DFT results

formula; symmetry; system; theory; remark; result; experiment
LiCaCuSiS4; I-4; -; r2SCAN; -; "mass density 2.87 g cm⁻³; energy relative to competing phases 30 meV atom⁻¹"; -
BiInSe2(10-14) surface; R-3m; -; r2SCAN; -; surface energy per unit area 0.24 J m⁻²; -
TaC(01-18) surface; R-3m; -; r2SCAN; -; surface energy per unit area 2.58 J m⁻²; TaC (phase not stated): mean surface energy 1.29 J/m² (1373 K)
SrCu9Ge4; I4/mcm; -; r2SCAN; -; ρ(300 K) 19.0 uOhm cm; -
MgInAlS4; Imma; -; r2SCAN+rVV10; -; cell volume per atom 20.2 Å³/atom; -
zircon-type TaBO4; -; temperature: 300, mass of: Ta, mass: 45.0; Boltzmann equation in r2SCAN, with Ta's mass set to 45; -; "wave-like tunneling fraction of the lattice thermal conductivity at room temperature from the Boltzmann transport equation in r2SCAN with the mass of one element altered 1.04 %; four-phonon contribution to the total scattering rate of heat-carrying phonons at room temperature with one element's mass modified (BTE, r2SCAN) 2.2 %; phonon MFP at 50% κL accumulation at room temperature from the r2SCAN BTE with the atomic mass of one element modified 82.9 nm; lattice thermal conductivity along the a axis at room temperature from the Boltzmann transport equation in r2SCAN with the atomic mass of one element changed 51.14 W/(m K); κl,b (300 K, BTE, r2SCAN, mass substitution on one element) 51.14 W/(m K); c-axis lattice thermal conductivity at room temperature from the Boltzmann transport equation in r2SCAN with the atomic mass of one element altered 72.22 W/(m K)"; -
HfTi3TaN5; Cm; -; r2SCAN with the coupling to phonons; -; electronic specific heat coefficient γ calculated with r2SCAN 15.86 mJ/(mol K²); -
Cs2SnI6; Fm-3m; -; r2SCAN; -; magnetic moment 0.00 μ_B/atom; -
CNOF5; P1; -; r2SCAN+rVV10; -; "mass density 2.15 g cm⁻³; energy relative to competing phases 16 meV atom⁻¹; cohesion energy 3.89 eV atom⁻¹"; -
2H-LiNbS2(0001) surface; -; -; r2SCAN; may be polar; surface energy per unit area 1.30 J m⁻²; -
Rb4Hf4Ge3O16; Pba2; -; r2SCANh; -; magnetic moment 0.00 μ_B/atom; -
Gd2CuO4; I4/mmm; -; r2SCAN+U, with HSE06's ε∞; -; "maximum zone-center phonon frequency with LO-TO splitting 663 1/cm; largest principal refractive index 2.25"; -
Pb4La4Ti7O24; P3; gap: own, wavelength: 775, thickness: 500; r2SCAN with independent particles and r2SCANh's gap, at long wavelengths; -; "index of refraction n(λ → ∞) at the independent-particle level 2.43; long-wavelength birefringence in the independent-particle approximation 0.095"; -
InNbCl3; R-3; -; r2SCAN+rVV10; -; bulk modulus B 22 GPa; -
Sr6La3Ga2GeV6O27; P-31m; (0001) surface; r2SCAN; -; surface energy per unit area 0.93 J m⁻²; -
CoBe2(11-21) surface; P-62m; no spin; r2SCAN; -; surface energy per unit area 2.84 J m⁻²; -